Computed values

compound, space group, system, functional, remark, result
non-polar orthorhombic (Pbcn) Hf0.5Zr0.5O2 with Ti on 18.8% of the cation sites, -, "stress-free, one quasi-random Hf13Zr13Ti6O64 cell", r²SCAN+rVV10, -, effective coordination number of O 2.8; mean bond length of O 2.054 Å
"OH-terminated m-HfO2(-111) (terminal OH: 2.3 nm⁻², bridging OH: 2.3 nm⁻²)", -, "C atom (bonded to 3 H and C; one of 3 alike) of intact adsorbed tBuCOOH, adsorption density 0.76 nm⁻²", HSE06 ΔSCF on r²SCAN+rVV10 geometries, "not checked against measurements; at best metastable, as a reacted form is lower", core-level C 1s binding-energy shift (relative to C bonded to 3 H and C in gaseous tBuCOOH) -0.73 eV
amorphous oxide of In and Zn in the atomic ratio 2:1, -, "Zn atom (bonded to 4 O; 3.59 Å from the defect) at an O vacancy (charge +2; the missing O was bonded to 1 In and 3 Zn; nearest metals Zn at 2.0 Å, Zn at 2.0 Å, Zn at 2.3 Å, In at 2.7 Å and In at 3.3 Å)", r²SCAN, "not checked against measurements; a learned potential made the glass; without the cell's charged background, about 0.2 eV higher per unit of positive charge; with the core hole its sign may differ", initial-state Zn 1s binding-energy shift (relative to its element's mean in the defect-free film) 0.04 eV; initial-state Zn 1s binding-energy shift (relative to the same atom without the defect) 0.06 eV
"HF adsorbed on Si0.5Ge0.5(100) with OH on the Si and H on the Ge of each dimer, on alternate sides of the row", -, "molecular adsorption, coverage 0.82 nm⁻²", RPA+rSE@PBEsol//r²SCAN+rVV10, not checked against measurements; one random arrangement of the alloy, adsorption energy (negative if bound) -0.68 eV
gas-phase dissociative ionization e⁻ + PH2(NMe2) → PH2 + NMe2⁺ + 2 e⁻, -, -, r²SCAN-D4//ωB97X-D3(BJ), "not checked against measurements; a ground state's spin is unsure; the ion is taken intact, though it has a lower isomer", thermochemical threshold energy at 0 K 11.08 eV
an SnS-type monolayer of GeS, -, "at -2% strain along the zigzag axis with the other axis held, in a form with the cell's two metals shifted opposite ways, on the polar form's lattice", LDA, not checked against measurements, energy relative to the polar form 82.98 meV per 4-atom cell
wurtzite AlN, P63mc, "Zr on Al's site, net spin 0 μB at charge +1 and 1 μB at charge 0", HSE06, such values missed their lab check, emission width at 0 K (hole capture at charge 0) 0.50 eV
"model native oxide of Mo: a-MoO3, 4.1 OH nm⁻²", -, "reaction AcOH → OAc* + H* (by O-H scission; AcOH = acetic acid), 1.46 nm² periodic slab, gas held at 10 Pa", transition-state theory on rev-vdW-DF2//r²SCAN+rVV10, "this method missed its lab check on sticking probabilities; a lower path may exist; one patch of a glass that a learned potential made; the product can fall back, so it assumes a further step that takes 1 s; with estimated vibrations", "log10 of the net rate per site in s⁻¹, ignoring competing reactions (150 °C) -9.0; log10 of the net rate per site in s⁻¹, ignoring competing reactions (250 °C) -10.0; log10 of the net rate per site in s⁻¹, ignoring competing reactions (350 °C) -10.7; log10 of the net rate per site in s⁻¹, ignoring competing reactions (450 °C) -11.2"
amorphous SiOCN with 11 at.% H (Si40O40N18C10H14 model), -, "reaction Si-C + H2 → Si-H + H-C of one molecule with one Si-C bond, at one 1.98 Å Si–C linkage selected for a low-energy final state, target Si bonded to 3 O and 1 C, leaving C to 2 H and 2 Si, with Si–C–X angles of 101°, 102° and 140°", transition-state theory on r²SCAN+rVV10, not checked against measurements; the glass is a bond-switching model; other bonds change too; no tunnelling or back reaction, "log10 of the prefactor in s⁻¹ (including the zero-point term, 25 °C) 9.3; log10 of the rate constant in s⁻¹ (once the molecule is beside the bond, 400 °C) -6.5; log10 of the rate per bond in s⁻¹ (in equilibrium with the gas at 1 bar, 400 °C) -8.7; log10 of the prefactor in s⁻¹ (including the zero-point term, 400 °C) 9.3; log10 of the rate constant in s⁻¹ (once the molecule is beside the bond, 900 °C) 0.1; log10 of the rate per bond in s⁻¹ (in equilibrium with the gas at 1 bar, 900 °C) -2.1"
the gas-phase dissociative ionization e⁻ + InMe2(AsH3) → InMe(AsH3) + CH3⁺ + 2 e⁻, -, -, ωB97M-V//ωB97X-D3(BJ), not checked against measurements, thermochemical threshold energy at 0 K 10.90 eV
"Cu (111), bare", -, "HfI4 adsorbed on a full inhibitor layer of butanethiol (bound by BuSH → C4H9S* + ½ H2; 6.1 per nm²), less one molecule per cell,, A = 1.48 nm² per cell", transition-state theory on rev-vdW-DF2//r²SCAN+rVV10, not checked against measurements; with estimated vibrations, log10 of the rate constant of molecular desorption in s⁻¹ (150 °C) 12.5
antipolar orthorhombic (Pbca) HfO2 with La on 6.25% of the cation sites and Mo on 3.12% of the cation sites, -, "stress-free, one quasi-random Hf29La2MoO64 cell", GGA-PBEsol, not checked against measurements, calculated band gap (counting any defect levels) 1.85 eV
gas-phase FeCl(CO)3⁺ production via e⁻ + FeCl(CO)4 → FeCl(CO)3⁺ + CO + 2e⁻, -, -, PBE0-D3(BJ)//ωB97X-D3(BJ), not checked against measurements, thermochemical threshold energy at 0 K 8.78 eV
Mo, Im-3m, "interstitial Cl, another low site, Cl next to 6 Mo, 1.58 Å from the nearest ideal Mo site", RPBE on rescaled r²SCAN geometries, not checked against measurements, "relative energy (above r2SCAN's most stable site, which has Cl next to 4 Mo; without zero-point energy) 0.17 eV"
"InGaZnO4 (amorphous, low density, 5.53 g/cm³)", -, "O atom (bonded to 1 In and 2 Ga at 1.84 to 2.26 Å), pristine, quenched model 1", HSE06 on r²SCAN geometries, such values missed their lab check; a learned potential made the glass, quadrupole coupling C_Q of ¹⁷O 5.19 MHz
the reaction Ti(C6H6)2* → Ti(C6H6)* + C6H6* on Si-terminated TiSi(210) (axes b < c < a), -, -, rev-vdW-DF2, this method missed its lab check; DFT didn't follow the whole path, activation barrier from the adsorbed reactant 0.58 eV; energy of the transition state relative to the gas-phase reactant -0.45 eV
amorphous MgAl2O4, -, "reaction Al-O + H2O → Al-OH + H-O of one molecule with one Al-O bond, at one 1.78 Å bond picked as typical, with the attacked Al bonded to 4 O, and the leaving O to 3 Al at angles of 112° and 117° to the bond, with the molecule beside it, before it reacts", r²SCAN+rVV10, a learned potential made the glass; other bonds change too, Bader charge of the attacked Al 2.49 e; Bader charge of the leaving O -1.67 e; Bader charge of the molecule's O -1.42 e; Bader charge of the transferred H 0.65 e
an O vacancy near the interface of amorphous HfO2 on monolayer WSe2, -, "3.5 Å into the amorphous HfO2 from interface 2, at a site bonded to 4 Hf", r²SCAN+rVV10, one site in one model; one charge is only metastable; not converged with the cell's size; a lower structure may be missing; the same calculation in HSE06 missed its lab check, transition level above valence band of monolayer WSe2 (+2/+1) 2.10 eV
gas-phase reaction SbMe2(SiH3) → SbMe2 + SiH3, -, -, PBE0-D3(BJ), -, Sb-Si distance to the leaving ligand in the reactant 2.570 Å; total Wiberg-Mayer bond order to the leaving ligand 0.99; relaxed force constant of the bond that breaks 138 N/m; Bader charge on the leaving ligand in the reactant -0.02 e; electronic dissociation energy to unrelaxed fragments 252 kJ/mol
CH3C(CH)NH* → CH3C(CH)N* + H* on the Si-terminated CoSi2(111) surface, -, -, optB88-vdW//rev-vdW-DF2, not checked against measurements, reaction energy (each species adsorbed separately) 0.31 eV
Sc_Al–V_N pair at the 180° domain wall lying in the (21-30) plane of wurtzite AlN, -, "IDB* with kinks 2.5 u.c. apart, migration step = shift of the existing kinks, q = +1, r_1 = (0.333, 0.667, 0), r_2 = (0.333, 0.667, 0.5) (fractional, nonpolar parent cell), A_wall = 82 Å² per defect", r²SCAN+rVV10, "not checked against measurements; uncorrected for its images' field, which can attract the wall", binding energy to the wall (positive if they attract) 0.223 eV; size of its energy difference between the two domains 0.219 eV
"dried amorphous SiO2, with strained, exposed Si and 1.4 free OH per nm²", -, "reaction O-H* + Ru(tmm)(CO)3 → O-Ru(CO)3(tmm·H)* (Ru(tmm)(CO)3 = tricarbonyl(trimethylenemethane)ruthenium), 1.45 nm² cell", r²SCAN+rVV10, one patch of a glass that a learned potential made; the saddle covers only part of the step; the saddle may be that of another motion; the slab has a lower form, H-C distance at the transition state (a bond that the reaction forms) 1.91 Å; Ru-O distance at the transition state (a bond that the reaction forms) 2.76 Å; O-H distance at the transition state (a bond that the reaction breaks) 0.99 Å; lower bound on the transition state's imaginary frequency 57 cm-1; zero-point correction to the transition-state energy (relative to the separated reactants) -0.03 eV
MoCl5 adsorbed on bare Co(0001), -, "coverage 1.19 per nm², intact", r²SCAN+rVV10, "at best metastable, as a reacted form is lower in r2SCAN+rVV10", net Bader charge on the adsorbate -1.41 e; work function change on adsorption 0.76 eV; magnitude of the adsorbate's Hirshfeld spin moment 2.43 μB
sublimation 1/2 Al2(C4H7O3)2(Me)4(s) → AlC6H13O3(g) (C4H7O3 has SMILES COC(=O)C(C)[O-]), -, "P21/c molecular solid, 2 f.u. in each primitive cell, hypothetical packing borrowed from the analogous gallium compound", rev-vdW-DF2, this method missed its lab check on differences between like compounds, change in zero-point energy on sublimation -7.4 kJ/mol